In3Al2As4Sb (space group Cm)
functional: GGA-PBEsol
compression modulus: 59 GPa

willemite-II Si₃N₄ (space group I4̄3d), C on the N site, sublattice concentration 1/16
functional: HSE06 hybrid DFT
calculated energy gap between occupied and unoccupied states: 2.424 eV
net spin magnetisation per cell: 1 Bohr magnetons
highest spin magnetic moment among all atomic sites: 0.379 Bohr magnetons

Sn₂Ge₃Se₂Te₃ (010) (space group Cm), d_slab = 6.3 Å
functional: GGA-PBEsol
γ_surf: 0.4 J/m2

Sn₃ZnO₄ (space group Pmm2)
functional: r²SCAN+D3(BJ)
calculated bandgap: 0.6 eV

In₂AsSb (space group P4̄m2), neutral Sb vacancy, relative to the pure elements, supercell of 32 atoms
functional: SCAN
remark: doubtful: it includes the strain energy of another functional's geometry
formation energy E_f: 2.2 eV

InAlS₃ (space group Cm)
functional: PBE+D3(BJ)
a-axis lattice constant: 6.302 angstrom
cell parameter along the b axis: 3.676 angstrom
c-axis lattice parameter: 8.937 angstrom
ρ_calc: 3.818 g/cm3
mean nearest-neighbor separation: 2.392 angstrom
lattice parameter β (conventional cell): 90.70 °

LaZnSbO, (100)-oriented film, film thickness ~8 Å, plane indexed on the ordered lattice, Bi replacing the outermost Sb atoms
functional: HSE06 hybrid DFT
ionization potential (IP): 3.1 eV

InGa₃Sb₄ (space group P4̄3m)
functional: MACE-MPA-0+D3(BJ) (machine-learned potential)
atomic volume: 30 Å³/atom

WMoSSe₃ (space group P3m1), neutral S-on-Mo antisite defect, 24-atom supercell
functional: PBE+D3(BJ)
remark: doubtful: the moment doesn't fit the electron count, so bands are partly filled on this k-mesh
net spin magnetisation per cell: 0.610 Bohr magnetons
highest spin magnetic moment among all atomic sites: 0.061 Bohr magnetons

B20 NiSi (001), d_slab = 4.5 Å
functional: GGA-PBEsol
density of states within about 0.2 eV of the Fermi energy: 0.407 states/eV per atom

Cr₃Te₄ (space group C2/m)
functional: HSE06 hybrid DFT
net spin moment: 1.4 μB per atom
measured: saturation moment per atom 0.986 μB (monoclinic)

hexagonal WC (space group P-6m2), (11-20) surface, 10.2 Å film
functional: GGA-PBE
γ_surf: 3.8 J/m2
measured: WC (P-6m2): mean surface energy 2.8 J/m²